Crystal & System & Theory & Remark & Quadrupole coupling C_Q of ¹¹⁵In [MHz] \\
\hline
low-density a-InGaZnO$_4$ (ρ = 4.75 g/cm³) & In atom (bonded to 6 O; 2.53 Å from the defect) at interstitial H (charge -1; as a hydroxyl; nearest metals Zn at 2.4 Å, In at 2.5 Å, Zn at 2.5 Å, Zn at 2.9 Å and Ga at 3.1 Å) & LAK on r2SCAN geometries & such values missed their lab check, which had only other elements; a learned potential made the glass; metals trap two of the electrons, and in HSE06 such forms are almost never as stable as charge +1 & -113 \\